First-principles data

* silylated α-cristobalite SiO2(101) (OSiMe3 coverage 2.4 nm⁻², OH coverage 2.4 nm⁻²), band of the O-H stretch of OH bonded to Si (one mode per cell) at the reacting site before the step O-H* + SiMe3(NMe2) → O-SiMe3* + HNMe2, 1.6 nm² cell: GGA-PBEsol (remark: such values missed their lab check in r2SCAN+rVV10; one of several forms of this termination) harmonic frequency 3697 cm^-1
* bare Ru(0001), band of the umbrella of CH3 bonded to three Ru (one mode per cell) at the reacting site after the step InMe3 → InMe2* + Me*, 1.0 nm² cell: rev-vdW-DF2 (remark: such values missed their lab check in r2SCAN+rVV10; the product may have lower forms) harmonic frequency 1158 cm^-1